1. BaPtSn in #198: LDA average DOS within approximately ±0.4 eV of the Fermi level 0.322 states/eV per atom
2. La4SbSiTe2 in #74: PBEsol average DOS within approximately ±0.4 eV of the Fermi level 0.405 states/eV per atom
3. AlIn5N4P2 in #156: AM05 average DOS within approximately ±0.4 eV of the Fermi level 0.092 states/eV per atom
4. CoPtSe4 in #10: SOGGA11 average DOS within approximately ±0.4 eV of the Fermi level 0.425 states/eV per atom
5. AuNi4RuSi6 in #25: OFR2 average DOS within approximately ±0.4 eV of the Fermi level 0.303 states/eV per atom
6. AgSe8W6 in #148: PBEsol average DOS within approximately ±0.4 eV of the Fermi level 0.558 states/eV per atom, modulus of rigidity (Hill average) 28.28 GPa, Young's modulus E in the Hill approximation 75.32 GPa, c11 95.74 GPa, c12 46.75 GPa, c13 56.51 GPa
7. Cs2NiRhS4 in #13, -1% [010] uniaxial strain: PBEsol average DOS within approximately ±0.4 eV of the Fermi level 0.412 states/eV per atom, spin polarisation of the electronic states near the Fermi level 42.12 %, maximum site-projected spin moment 0.589 μB, E_strain 0.676 meV per atom, uniaxial stress (tension positive) -0.943 GPa
8. IrO4Ti in #109: optB88-vdW average DOS within approximately ±0.4 eV of the Fermi level 0.433 states/eV per atom
9. ReS4Se4W3 in #44: rVV10 average DOS within approximately ±0.4 eV of the Fermi level 0.216 states/eV per atom
10. C4Cr2NbTa in #166, R-3m chemical order, 20% hetero-pairs: r2SCAN average DOS within approximately ±0.4 eV of the Fermi level 0.368 states/eV per atom, spin polarisation of the electronic states near the Fermi level 33.08 %, maximum site-projected spin moment 2.190 μB, total energy minus that of the R-3m configuration in which 40% of pairs are unlike 30.51 meV per atom
11. Pd8InSn2 in C2/m: HSE06 average DOS within approximately ±0.4 eV of the Fermi level 0.330 states/eV per atom
12. Co8Fe2Nb in #12: PBEsol average DOS within approximately ±0.4 eV of the Fermi level 1.173 states/eV per atom, spin polarisation of the electronic states near the Fermi level -28.77 %, maximum site-projected spin moment 2.430 μB